Computed values

[HSE06 (partly with r2SCAN force constants) + T-matrix and Boltzmann transport] C [Fd-3m], S on C's site, charge +1, 1 unpaired electron, no free-carrier scattering (remark: the same calculation in r2SCAN missed its lab check on dopants that give free carriers; leaves out scattering by the defect's spin or reorientation; from a small supercell, whose images affect the defect strongly; the force constants are rough): defect concentration nd that lowers κL by 10% at room temperature = 1.2e+18 per cm³, defect concentration nd that lowers κL by 50% at room temperature = 1.9e+19 per cm³
[r2SCAN] beta-Si3N4 [P63/m], interstitial C, net spin 1 μB at charge -1 and 0 μB at charge -2, in a metastable form at charge -2 (remark: one vibration describes it poorly; such values missed their lab check): Huang–Rhys factor for lattice relaxation after the charge-state change -2 → -1, evaluated in charge state -1 = 36, ħΩ (charge -1, -1/-2 configuration coordinate) = 42 meV, Huang–Rhys factor for lattice relaxation after the charge-state change -1 → -2, evaluated in charge state -2 = 26, ħΩ (charge -2, -1/-2 configuration coordinate) = 28 meV, PL FWHM (0 K, electron capture, initial charge -1) = 0.43 eV, emission linewidth at 0 K for hole capture by the -2 charge state = 0.52 eV
[r2SCAN] am-InGaZnO4, Zn atom (bonded to 5 O; 4.00 Å from the defect) at interstitial H (charge -1; as a hydroxyl; nearest metals Zn at 2.6 Å, Zn at 2.7 Å, In at 2.7 Å, Ga at 3.1 Å and Ga at 3.3 Å) (remark: such values missed their lab check; a learned potential made the glass; metals trap two of the electrons, and in HSE06 such forms are almost never as stable as charge +1; includes a lasting rearrangement of the glass): ⁶⁷Zn quadrupolar coupling constant C_Q = 21.9 MHz, η (EFG) = 0.49
[r2SCAN+rVV10] free-standing HfO2 slab (parent phase: monoclinic P21/c, orientation: (001), cation layers: 8), bare surfaces (remark: not checked against measurements; the k-mesh can miss a band edge): electron affinity E_vac − EC (bulk EC, avg. of both faces) = 3.20 eV
[r2SCAN+rVV10] W(NtBu)2(NMe2)2 adsorbed on bare NiSi(010), in the setting Pnma, whose b is the shortest axis, adsorbed without dissociation, 0.44/nm² (remark: not checked against measurements; partly dissociated, with a bond stretched by over 18%; the thin slab distorts; the surface is metastable, as it has a lower form): binding energy to the surface (negative if bound) = -3.80 eV
[r2SCAN+rVV10] P21/c ZrO2 with 12.5% of the cations replaced by Ce, zero stress, one Zr28Ce4O64 special quasirandom structure (SQS): angle between the a and c axes of the monoclinic cell (β) = 99.0 °, unit-cell volume per cation site = 36.21 Å³
[PBEsol] SnPdY [Pnma], r2SCAN-relaxed structure, b < a < c: a-axis ρ₀λ figure of merit in the constant-mean-free-path approximation = 19.0 ×10⁻¹⁶ Ω m², b-axis ρ₀λ figure of merit in the constant-mean-free-path approximation = 14.4 ×10⁻¹⁶ Ω m², (ρ₀λ)_c, constant mean free path = 25.9 ×10⁻¹⁶ Ω m², constant-mean-free-path ρλ (harmonic mean over the three principal axes) = 18.7 ×10⁻¹⁶ Ω m²
[harmonic transition-state theory on rev-vdW-DF2] the reaction SiIOC(CH3)(CHC(CH3)(O))* → SiOC(CH3)(CHC(CH3)(O))* + I* on Co/Si-terminated CoSi(100) (remark: this method missed its lab check on barriers): log10 of the reverse rate coefficient in s⁻¹ per surface site at 300 °C, for unit coverages of the reacting species = 8.6
[RPBE ΔSCF on r2SCAN+rVV10 geometries] clean (001) face of TiSi2 in the C54 structure, surface Ti atom (bonded to 8 Si, and to F of the adsorbate; 0.2 Å above the adsorbate-free surface's top heavy atom) beside reacted octafluorocyclobutane (split into F (on Ti), C4F5 (on Ti) and 2 × F (on Si and Ti)), adsorbate coverage of 0.64 per nm² (remark: its lab check passed, but had no case like this; the thin slab distorts; the surface is metastable, as it has a lower form; its calibration, in a metal, may not carry over; other products may be lower): BE(Ti 2p3/2) relative to the Fermi edge with single-line experimental calibration = 454.41 eV
[HSE06] Si-substituted Hf0.5Zr0.5O2 with the tetragonal P42/nmc structure and an Si cation fraction of 6.25%, zero stress, one Hf15Zr15Si2O64 special quasirandom structure (SQS) (remark: not checked against measurements; the tetragonal cell is distorted, and is tetragonal only on average; the cell is held, and may deform if free): tr(ε∞)/3 = 4.49
[ωB97M-V//ωB97X-D3(BJ)] gas-phase dissociative ionization e⁻ + InMe(hfac) → InMe + hfac⁺ (rearranged) + 2 e⁻, hfac: hexafluoroacetylacetonato (remark: not checked against measurements): thermodynamic threshold (T = 0 K) = 12.69 eV
[r2SCAN+rVV10] a shorted capacitor of polar (Pca21) HfO2 (001) between Cu(111) electrodes, 8 cation planes thick, fcc Cu strained to fit the film, abrupt single-domain model, polarization counted from cubic fluorite (remark: not checked against measurements): mean bulk cation–anion polar displacement along the out-of-plane direction = 0.29 angstrom
[r2SCAN+rVV10] OH-terminated a-WO3 (4.1 OH/nm²) as a model for tungsten native oxide, bis(2,4-dimethylpentadienyl)ruthenium adsorbed, lateral cell area: 1.46 nm² (remark: one patch of a glass that a learned potential made): adsorption-induced dipole moment per cell, positive if its positive end points away from the surface = 0.88 e Å, ZPE correction to the adsorption energy = 0.06 eV, entropy of adsorption in the harmonic approximation at 250 °C and 1 bar = -191 J/(mol K)
[r2SCAN + T-matrix and Boltzmann transport] aluminum nitride, point defect Ta_Al, charge q = 0, 2S = 2, direction-averaged (remark: this method missed its lab check; leaves out scattering by the defect's spin or reorientation): defect concentration nd that lowers κL by 10% at room temperature = 1.3e+18 per cm³, defect concentration nd that lowers κL by 50% at room temperature = 3.1e+19 per cm³
[RPBE] interstitial O at the coincidence interface of tetragonal MoSi2(110) with Ti-terminated TiN(111), 0.71 nm² of interface per solute atom, surface cell ratio 4:9, relative rotation 0.1°, residual TiN strain 0.9% / 0.6% (remark: not checked against measurements; an idealized interface, with no sites tried inside the TiN): ΔE_seg for the preferred segregation site, vs an interstitial site in bulk MoSi2 (<0 = bound) = -3.52 eV
[r2SCAN+rVV10] methylated amorphous SiO2 with 2.8 Si-CH3/nm² and 1.4 OH/nm² (model of SiOCH), reaction O-H* + Zr(NMe2)4 → O-Zr(NMe2)3* + HNMe2 (Zr(NMe2)4 = tetrakis(dimethylamido)zirconium), lateral cell area: 1.45 nm² (remark: one patch of a glass that a learned potential made; the slab may have a lower form): bond distance of the new Zr-O bond in the final state = 2.02 angstrom
[binary-encounter-Bethe (BEB) theory on Hartree-Fock orbitals with an ωB97M-V threshold] gaseous (CH2SiH2)3, name: 1,3,5-trisilacyclohexane (remark: not checked against measurements): 100 eV total electron ionisation (EI) cross-section = 18.1 Å², 200 eV total electron ionisation (EI) cross-section = 13.8 Å², 500 eV total electron ionisation (EI) cross-section = 7.79 Å², 1000 eV total electron ionisation (EI) cross-section = 4.65 Å²
[transition-state theory on HSE06-D3(BJ)//r2SCAN+rVV10] otherwise H-passivated Si(001)-2×1 surface with rebonded SB steps, reaction PH3(g) → PH2* + H* (dissociative adsorption; PH2 goes to the Si atom and H to the Ge atom) at two neighbouring rebonded atoms at a step's foot (bare Si and bare Ge), 4.73 nm² slab cell (remark: r2SCAN+rVV10 missed its lab check on barriers): log10 of the rate constant in s⁻¹ from the adsorbed state at 400 °C = 11.3, log10 of the rate constant in s⁻¹ from the adsorbed state at 600 °C = 11.5, log10 of the rate constant in s⁻¹ from the adsorbed state at 800 °C = 11.7, log10 of the rate constant in s⁻¹ from the adsorbed state at 1000 °C = 11.8
[r2SCAN+rVV10//rev-vdW-DF2] elementary step Si2H6_ad → 2 SiH3_ad on Mo(110) with a F precoverage of 10.7 × 10¹⁴ atoms/cm², simulation cell of 1.12 nm² in the surface plane (remark: not checked against measurements; the layer rearranges into a higher form than its reference, and a lower one may exist; an adsorbed state may be short-lived; it may split as it lands; the layer has a lower arrangement that the search missed): reaction energy E_rxn, non-interacting separate adsorbates = -3.32 eV
[r2SCAN] silicon, (N_Si + H_i) complex, charge 0, C3v symmetry, local vibrational mode: the 3rd highest of 3, a bend or wag of H across its bond to Si, 2-fold degenerate: harmonic frequency ω = 607 cm^-1, ω_harm (64-site cell, 1 k-point) = 621 cm^-1
[RPBE-D3//r2SCAN+rVV10] trisilylamine adsorbed on fluorinated β-Ga2O3(010), with 2.9 terminal F and 8.7 bridging F per nm², adsorbed without dissociation, 0.73/nm² (remark: not checked against measurements; the surface is metastable, as it has a lower form; at best metastable, as a reacted form is lower in r2SCAN+rVV10): binding energy to the surface (negative if bound) = -0.94 eV
[r2SCAN+rVV10] bare Ru(0001), inhibitor layer of 1-octanethiol (bound by OctSH → C8H17S* + ½ H2), 1.57 nm² cell (remark: this method missed its lab check on layers' densities and losses): mean reaction energy of the molecules added between 0 and 0.6 per nm² = -3.48 eV, mean reaction energy of the molecules added between 0.6 and 1.3 per nm² = -3.42 eV, mean reaction energy of the molecules added between 1.3 and 1.9 per nm² = -3.05 eV, mean reaction energy of the molecules added between 1.9 and 2.5 per nm² = -2.06 eV, mean reaction energy of the molecules added between 2.5 and 3.2 per nm² = -2.77 eV, mean reaction energy of the molecules added between 3.2 and 3.8 per nm² = -2.74 eV
[RPBE on rescaled r2SCAN geometries] AlIr [Pm-3m], free-standing (110) nanofilm (thickness 1.91 nm), 9-layer slab: N(EF) = 0.253 states/(eV atom)
[r2SCAN+rVV10] SnF4(001), top Sn atom (originally bonded to 6 F) carrying 1 HCOO (the surface has 1 F fewer), 1.65 nm² cell: Sn Bader charge = 2.77 e, total Bader charge of the ligands = -0.54 e, Sn atom outward displacement = 0.08 angstrom, shortest Sn–surface bond length = 2.06 angstrom, number of surface atoms still bonded to the Sn atom = 4